Calculated properties

Formula & Symmetry & Case & Method & Remark & Result \\
\hline
ScRhCuSi$_{2}$ (scandium rhodium copper silicide) & #119 & - & BEEF-vdW & - & average DOS within approximately ±0.2 eV of the Fermi level 0.639 states/eV per atom \\
ordered Mg$_{0.25}$Cd$_{0.75}$S$_{0.5}$Se$_{0.5}$ & #160 & at 6 GPa & DFT-PBEsol & doubtful & mean electronic dielectric constant ε$_{∞}$ 6.321; n$_{avg}$ (long-wavelength limit, mean over directions) 2.514 \\
RuZnGa2 & P4/mmm & - & DFT-r2SCAN & doubtful: it relaxed to a cell whose proportions differ from the given one's by over 8% & bulk modulus B 155 GPa \\
Ca-Pd-Ni-Zn compound Ca$_{2}$PdNiZn & #44 & -1.5% biaxial strain in the (001) plane & DFT-r2SCAN & without LO-TO splitting & maximum zone-center phonon frequency (no LO-TO splitting) 219 cm⁻¹ \\
Sr-Ni-In-Sn compound Sr$_{2}$Ni$_{2}$In$_{3}$Sn$_{3}$ & #5 & - & HSEsol & - & calculated band-gap energy 0.0 eV \\
BaTeF6 & C2/m & - & DFT-HSE06 & doubtful & bulk modulus B 39 GPa \\
ordered CuIn$_{0.5}$Ga$_{0.5}$S$_{2}$ & #82 & - & DFT-HSE06 & - & maximum zone-centre phonon frequency ω$_{max}$ of the modelled cell 343.3 cm⁻¹; ΔE$_{mix}$ vs. I$\bar{4}$2d CuGaS$_{2}$ and I$\bar{4}$2d CuInS$_{2}$ 2.585 meV per atom \\
Rh-Pt compound RhPt & #221 & - & HSE12 & - & average DOS within approximately ±0.2 eV of the Fermi level 0.707 states/eV per atom; mean Fermi speed 7.880 10⁵ m/s \\